DFT results

We ran transition-state theory on rev-vdW-DF2//r2SCAN+rVV10 on the reaction Ru(EtCp)2 → Ru(EtCp)* + EtCp* (Ru(EtCp)2 = bis(ethylcyclopentadienyl)ruthenium) on clean copper (100) surface (A = 1.01 nm², P = 10 Pa) (remark: this method missed its lab check on sticking probabilities; crowded by its periodic images; with estimated vibrations) and found that its log10(k/s⁻¹) from the adsorbed state at 250 °C is -4.7.

When the reaction O-H* + GaCl3 → O-GaCl2* + HCl at a full inhibitor layer of aniline (bound by aniline + OH* → C6H6N* + H2O; 4.5 per nm²) on amorphous Al2O3 film surface with an areal OH density of 7.2/nm² (A = 1.11 nm², P = 10 Pa) is calculated with transition-state theory on ωB97M-V//r2SCAN+rVV10 (remark: not checked against measurements; from a constrained structure, not a true saddle; one patch of a glass that a learned potential made; the slab has a lower form; the top may be a constrained point on the way into the layer; with estimated vibrations), the log10(k/s⁻¹) from the adsorbed state at 250 °C is 0.9, the lg(k_rev/s⁻¹), T = 250 °C is 1.5 and the log10 of the reactive sticking coefficient at 250 °C is -13.5.

When the reaction Si(OH)(OtBu)3 → C12H27O4Si* + H* (by O-H scission; Si(OH)(OtBu)3 = tris(tert-butoxy)(hydroxy)silane) at a full inhibitor layer of (dimethylamino)trimethylsilane (bound by SiMe3(NMe2) + H* → SiC3H9* + C2H7N; 2.8 per nm²), less one molecule per cell, on amorphous SiO2 film surface with an areal OH density of 4.1/nm² (A = 1.45 nm², P = 10 Pa) is calculated with transition-state theory on optB88-vdW//r2SCAN+rVV10 (remark: not checked against measurements; one patch of a glass that a learned potential made; the slab has a lower form; with estimated vibrations), the log10(k/s⁻¹) from the adsorbed state at 250 °C is -3.8.

We ran transition-state theory on optB88-vdW//r2SCAN+rVV10 on the reaction [C6H6N]* + Ru(tmm)(CO)3 → [C6H6N]Ru(tmm)(CO)2* + CO (Ru(tmm)(CO)3 = tricarbonyl(trimethylenemethane)ruthenium) at a full inhibitor layer of aniline (bound by aniline → C6H6N* + H*; 3.6 per nm²) on bare CoSi2(111), ending in a Si-Co-Si trilayer (1.10 nm² cell, gas at 10 Pa) (remark: not checked against measurements; from a constrained structure, not a true saddle; with estimated vibrations) and found that its log10(k/s⁻¹) from the adsorbed state at 250 °C is -39.4.

When the reaction O-H* + Mo(MeCp)(CO)2(NO) → O-Mo(CO)2(NO)* + MeCpH (Mo(MeCp)(CO)2(NO) = dicarbonyl(methylcyclopentadienyl)(nitrosyl)molybdenum) on amorphous MoO3 slab with a surface OH density of 4.1 per nm², modeling the native oxide on molybdenum (A = 1.46 nm², P = 10 Pa) is calculated with transition-state theory on rev-vdW-DF2//r2SCAN+rVV10 (remark: this method missed its lab check on sticking probabilities; a higher saddle may lie on the way; a lower path may exist; a spin crossing wasn't calculated; one patch of a glass that a learned potential made; with estimated vibrations), the log10(k/s⁻¹) from the adsorbed state at 250 °C is 0.0.

We ran transition-state theory on optB88-vdW//r2SCAN+rVV10 on the reaction [C7H8N]* + Ru(tmm)(CO)3 → [C7H8N]Ru(tmm)(CO)2* + CO (Ru(tmm)(CO)3 = tricarbonyl(trimethylenemethane)ruthenium) at a full inhibitor layer of p-toluidine (bound by toluidine → C7H8N* + ½ H2; 5.6 per nm²), less one molecule per cell, on bare TiN(100) (1.78 nm² cell, gas at 10 Pa) (remark: not checked against measurements; from a constrained structure, not a true saddle; its electronic state is in doubt; with estimated vibrations) and found that its log10(k/s⁻¹) from the adsorbed state at 250 °C is -77.8.

We ran transition-state theory on ωB97M-V//r2SCAN+rVV10 on the reaction [C6H4N3]* + Hf(NMe2)4 → NMe2* + [C6H4N3]Hf(NMe2)3* (Hf(NMe2)4 = tetrakis(dimethylamido)hafnium) at a full inhibitor layer of benzotriazole (bound by benzotriazole + OH* → C6H4N3* + H2O; 4.2 per nm²), less one molecule per cell, on amorphous HfO2 with 6.7 OH per nm² (1.19 nm² cell, gas at 10 Pa) (remark: not checked against measurements; from a constrained structure, not a true saddle; one patch of a glass that a learned potential made; the top is only an upper limit; the top may be a constrained point on the way into the layer; the top of the way in, as none of the reaction's own was located; with estimated vibrations) and found that its log10(k/s⁻¹) from the adsorbed state at 250 °C is 0.0.

We ran transition-state theory on rev-vdW-DF2//r2SCAN+rVV10 on the reaction Mo(MeCp)(CO)2(NO) → Mo(CO)2(NO)* + MeCp* (Mo(MeCp)(CO)2(NO) = dicarbonyl(methylcyclopentadienyl)(nitrosyl)molybdenum) on amorphous WO3 with 4.1 OH per nm² (a model of tungsten's native oxide) (1.46 nm² cell, gas at 10 Pa) (remark: this method missed its lab check on sticking probabilities; from a constrained structure, not a true saddle; one patch of a glass that a learned potential made; with estimated vibrations) and found that its log10(k/s⁻¹) from the adsorbed state at 250 °C is -1.0.

We ran transition-state theory on rev-vdW-DF2//r2SCAN+rVV10 on the reaction Si-H* + MoO2Cl2 → Si-(MoO2Cl2·H)* on Si(100)-(2×1) with one Si–NH2 and one Si–H per dimer and all Si–NH2 sites along the same edge of the row (A = 1.18 nm², P = 10 Pa) (remark: this method missed its lab check on sticking probabilities; an approximate top, which may be no true saddle) and found that its log10(k/s⁻¹) from the adsorbed state at 250 °C is 4.7.

When the reaction Si-H* + MoO2Cl2 → Si-Cl* + MoHO2Cl on hydrogen-passivated Si0.5Ge0.5(100)-(2×1) surface with a single H on every dimer atom (A = 1.22 nm², P = 10 Pa) is calculated with transition-state theory on optB88-vdW//r2SCAN+rVV10 (remark: r2SCAN+rVV10 missed its lab check on sticking probabilities; one random arrangement of the alloy; with estimated vibrations), the log10(k/s⁻¹) from the adsorbed state at 250 °C is 3.6.

We ran transition-state theory on rev-vdW-DF2//r2SCAN+rVV10 on the reaction O-H* + Ru(EtCp)2 → O-Ru(EtCp)* + EtCpH (Ru(EtCp)2 = bis(ethylcyclopentadienyl)ruthenium) on model ruthenium native oxide, disordered RuO2 on Ru(0001), OH density 3.8 per nm² (A = 1.57 nm², P = 10 Pa) (remark: this method missed its lab check on sticking probabilities; a lower path may exist; an upper limit; its electronic state is in doubt; one patch of a glass that a learned potential made; with estimated vibrations) and found that its log10(k/s⁻¹) from the adsorbed state at 250 °C is -1.5.

When the reaction MoOCl4 → MoCl4* + O* on clean rhodium (111) surface (A = 0.99 nm², P = 10 Pa) is calculated with transition-state theory on optB88-vdW//r2SCAN+rVV10 (remark: r2SCAN+rVV10 missed its lab check on sticking probabilities; a lower path may exist; a lower, reacted state exists; its electronic state is in doubt; r2SCAN+rVV10's magnetism here may be an artefact; with estimated vibrations), the log10(k/s⁻¹) from the adsorbed state at 250 °C is 4.2.

When the reaction MoO2Cl2 → MoO2Cl* + Cl* at a full inhibitor layer of butanethiol (bound by BuSH → C4H9S* + ½ H2; 6.1 per nm²) on clean tungsten (110) surface (A = 1.48 nm², P = 10 Pa) is calculated with transition-state theory on rev-vdW-DF2//r2SCAN+rVV10 (remark: not checked against measurements; from a constrained structure, not a true saddle; the adsorbed precursor is ionized, so this holds only at about one per cell; the inhibitors move aside, over an unknown barrier; the top may be a constrained point on the way into the layer; with estimated vibrations), the log10(k/s⁻¹) from the adsorbed state at 400 °C is -9.2.

When the reaction Ru(tmm)(CO)3 → C7H5O3Ru* + H* (by C-H scission; Ru(tmm)(CO)3 = tricarbonyl(trimethylenemethane)ruthenium) at a full inhibitor layer of octylphosphonic acid (bound by OctPO3H2 → PC8H18O3* + ½ H2; 5.7 per nm²) on clean ruthenium (0001) surface (A = 1.57 nm², P = 10 Pa) is calculated with transition-state theory on rev-vdW-DF2//r2SCAN+rVV10 (remark: not checked against measurements; an inhibitor lifts off the surface, over an unknown barrier; from a constrained structure, not a true saddle; includes a rearrangement of the surface; the inhibitors move aside, over an unknown barrier; with estimated vibrations), the log10(k/s⁻¹) from the adsorbed state at 250 °C is -69.8.

We ran transition-state theory on optB88-vdW//r2SCAN+rVV10 on the reaction [C4H12O3Si]* + Mo(CO)6 → [C4H12O3Si]Mo(CO)5* + CO at a full inhibitor layer of butyltrihydroxysilane (bound by Si(nBu)(OH)3 → SiC4H11O3* + ½ H2; 5.2 per nm²), less one molecule per cell, on clean molybdenum (110) surface (A = 1.54 nm², P = 10 Pa) (remark: not checked against measurements; from a constrained structure, not a true saddle; the reference layer relaxed to a lower form; with estimated vibrations) and found that its log10(k/s⁻¹) from the adsorbed state at 250 °C is -36.6.